bare 4H-SiC(11-20), C atom (bonded to H and 2 C; one of 2 alike) of intact adsorbed aniline, coverage 0.93 × 10¹⁴ cm⁻²; PBEsol ΔSCF on r2SCAN+rVV10 geometries; core-level C 1s binding energy (from the vacuum level of the adsorbate-free surface, calibrated to one measured line): 289.80 eV; core-level C 1s binding-energy shift (relative to the substrate's own line): 1.70 eV
Ta(110) (clean surface), C atom (bonded to H and 2 C, and to 2 Ta of the surface) of intact adsorbed hexafluoroacetylacetone (enol), coverage 0.81 × 10¹⁴ cm⁻²; RPBE ΔSCF on r2SCAN+rVV10 geometries (remark: its lab check passed, but had no case like this); core-level C 1s binding energy (from the Fermi level, calibrated to one measured line): 284.46 eV
α-cristobalite SiO2(101) with 4.9 single silanols per nm², C atom (in C6H17N3Zr; bonded to 2 H, N and Zr) of the adsorbed product of the step O-Zr(NMe2)3* + O → O-Zr(NMe2)2(NMeCH2)* + OH (earlier: Zr(NMe2)4 binds at O-H and loses NMe2 as HNMe2), coverage 0.61 per nm²; PBEsol ΔSCF on r2SCAN+rVV10 geometries (remark: its lab check passed, but had no case like this; the product may have lower forms; less sure, as electrons probably drifted into a level that the hole pulls down); core-level C 1s binding energy (from the vacuum level of the adsorbate-free surface, calibrated to one measured line): 289.70 eV
Ir(111) (clean surface), C atom (in CH3; bonded to 3 H, and to Ir of the surface) of the adsorbed product of the step OMe* → O* + CH3* (earlier: OMe is adsorbed alone), coverage 0.98 × 10¹⁴ cm⁻²; r2SCAN ΔSCF on r2SCAN+rVV10 geometries (remark: the product may have lower forms); core-level C 1s binding energy (from the Fermi level, calibrated to one measured line): 282.47 eV
OH/H-terminated Si(100)-(2×1) (one of each per dimer, all OH on the same side of the dimer row), C atom (in a molecule with no bond to the surface; bonded to 2 H, N and C; one of 3 alike) of intact adsorbed NEt3, coverage 0.85 × 10¹⁴ cm⁻²; HSE06 ΔSCF on r2SCAN+rVV10 geometries (remark: the surface is metastable, as it has a lower form); core-level C 1s binding energy (from the vacuum level of the adsorbate-free surface, calibrated to one measured line): 290.54 eV
TiN(111) with NH adsorbed at 100% of the lattice positions that the next N atoms would occupy, C atom (in C6H18N3Zr; bonded to 3 H and N; one of 6 alike) of the adsorbed product of the step N-H* + Zr(NMe2)4 → N-Zr(NMe2)3* + HNMe2, coverage 1.08 × 10¹⁴ cm⁻²; PBEsol ΔSCF on r2SCAN+rVV10 geometries (remark: its lab check passed, but had no case like this; an idealized termination; the product may have lower forms; the hole is probably overscreened in this small cell); core-level C 1s binding energy (from the Fermi level, calibrated to one measured line): 286.04 eV
clean, distorted cubic TaN(100) surface, C atom (bonded to 3 H and N; C-N 1.44 Å; one of 7 alike) of intact adsorbed Sn(NMe2)4, coverage 0.65 × 10¹⁴ cm⁻²; r2SCAN ΔSCF on r2SCAN+rVV10 geometries (remark: its lab check passed, but had no case like this; the thin slab distorts; the surface is metastable, as it has a lower form; the slab is probably too thin, so it may be 0.4 eV off; at best metastable, as a reacted form is lower); core-level C 1s binding energy (from the Fermi level, calibrated to one measured line): 286.39 eV
hydroxylated m-ZrO2(-111) slab with 4.5 bridge-bonded OH per nm² of surface, C atom (bonded to H, 2 C and Ru; one of 7 alike) of intact adsorbed Ru(EtCp)2, coverage 0.75 × 10¹⁴ cm⁻²; PBEsol ΔSCF on r2SCAN+rVV10 geometries (remark: its lab check passed, but had no case like this); core-level C 1s binding energy (from the vacuum level of the adsorbate-free surface, calibrated to one measured line): 289.42 eV
bare Si0.5Ge0.5(100), with buckled dimers (p(2×2)), C atom (in C8H13Pt; bonded to H and 2 C; C-C 1.37 to 1.45 Å) of reacted Pt(MeCp)Me3 (split into C8H13Pt (on Ge and Si) and CH3 (on Si)), coverage 0.82 per nm²; PBEsol ΔSCF on r2SCAN+rVV10 geometries (remark: its lab check passed, but had no case like this; one random arrangement of the alloy; other products may be lower; less sure, as electrons probably drifted into a level that the hole pulls down); core-level C 1s binding energy (from the vacuum level of the adsorbate-free surface, calibrated to one measured line): 289.19 eV
a-HfO2 with OH coverage of 6.7 nm⁻², C atom (bonded to 3 H and Si; one of 3 alike) of intact adsorbed SiMe3(OH), coverage 0.84 × 10¹⁴ cm⁻²; r2SCAN ΔSCF on r2SCAN+rVV10 geometries (remark: its lab check passed, but had no case like this; one small patch, and a learned potential made the glass); core-level C 1s binding energy (from the vacuum level of the adsorbate-free surface, calibrated to one measured line): 288.83 eV
(0001) face of alpha-phase Al2O3, hydroxylated to 5.1 terminally bound and 5.1 bridge-bonded OH per nm², C atom (bonded to H, N and C; one of 2 alike) of intact adsorbed pyridine, coverage 0.73 × 10¹⁴ cm⁻²; PBEsol ΔSCF on r2SCAN+rVV10 geometries (remark: a bond of the surface opens); core-level C 1s binding energy (from the vacuum level of the adsorbate-free surface, calibrated to one measured line): 292.02 eV
(2×2)-O/Ru(0001) (0.25 ML, hcp hollow), C atom (in CH3ClSi; bonded to 3 H and Si) of reacted SiMeCl3 (split into CH3ClSi (on O and Ru) and 2 × Cl (on Ru)), coverage 0.99 × 10¹⁴ cm⁻²; RPBE ΔSCF on r2SCAN+rVV10 geometries (remark: its lab check passed, but had no case like this; other products may be lower); core-level C 1s binding energy (from the Fermi level, calibrated to one measured line): 283.83 eV
bare Ge(100) slab with p(2×2) dimer buckling, C atom (bonded to H, 2 C and Pt) of intact adsorbed Pt(MeCp)Me3, coverage 0.78 × 10¹⁴ cm⁻²; r2SCAN ΔSCF on r2SCAN+rVV10 geometries (remark: its lab check passed, but had no case like this; partly dissociated, with a bond stretched by over 18%; at best metastable, as a reacted form is lower; less sure, as electrons probably drifted into a level that the hole pulls down); core-level C 1s binding energy (from the vacuum level of the adsorbate-free surface, calibrated to one measured line): 289.13 eV
hydroxylated β-Ga2O3(010), with 5.8 terminal OH and 5.8 bridging OH per nm², C atom (in C6H18N3Zr; bonded to 3 H and N; one of 6 alike) of the adsorbed product of the step O-H* + Zr(NMe2)4 → O-Zr(NMe2)3* + HNMe2, coverage 0.73 per nm²; HSE06 ΔSCF on r2SCAN+rVV10 geometries (remark: its lab check passed, but had no case like this; the product may have lower forms); core-level C 1s binding energy (from the vacuum level of the adsorbate-free surface, calibrated to one measured line): 290.17 eV
Co(0001) (clean surface), C atom (bonded to O and W; one of 3 alike) of intact adsorbed W(CO)6, coverage 1.19 × 10¹⁴ cm⁻²; PBEsol ΔSCF on r2SCAN+rVV10 geometries (remark: its lab check passed, but had no case like this; at best metastable, as a reacted form is lower); core-level C 1s binding energy (from the Fermi level, calibrated to one measured line): 285.78 eV
bare wurtzite ZnO(10-10), C atom (in CH3; bonded to 3 H, and to Zn of the surface; one of 2 alike) of the adsorbed product of the step AlMe2* → AlMe* + Me* (earlier: AlMe3 monomer dissociates at its bond to Me), coverage 0.75 per nm²; PBEsol ΔSCF on r2SCAN+rVV10 geometries (remark: its lab check passed, but had no case like this; the product may have lower forms); core-level C 1s binding energy (from the vacuum level of the adsorbate-free surface, calibrated to one measured line): 287.90 eV